Mn diffusion along the Σ5(210)[001] STGB in fcc Ir; RPBE (remark: the same calculation in r2SCAN missed its lab check); energy of Mn in the substitutional position above its ground-state configuration there 0.00 eV; energy difference between the substitutional Mn–vacancy pair on Ir sites and the most stable state of Mn there 1.15 eV; energy of interstitial or interstitialcy Mn above the most favourable Mn configuration there 1.09 eV
grain-boundary diffusion of Mn along the (11-24)[1-100] symmetric tilt boundary of hcp Ru; r²SCAN (remark: this method missed its lab check); energy of Mn in the substitutional position above its ground-state configuration there 0.00 eV; energy difference between the substitutional Mn–vacancy pair on Ru sites and the most stable state of Mn there 1.24 eV; energy of interstitial or interstitialcy Mn above the most favourable Mn configuration there 0.74 eV
Mn diffusion along the coincidence interface of Cu(111) with two sheets of 2H-MoS2, matched at 19:12 surface cells, rotated by 6.6°, MoS2 strained by -0.2% and -0.2%; rev-vdW-DF2 (remark: the same calculation in r2SCAN missed its lab check; an idealized interface); energy of Mn in the substitutional position above its ground-state configuration there 0.00 eV; energy difference between the substitutional Mn–vacancy pair on Cu sites and the most stable state of Mn there 0.43 eV; energy of interstitial or interstitialcy Mn above the most favourable Mn configuration there 0.95 eV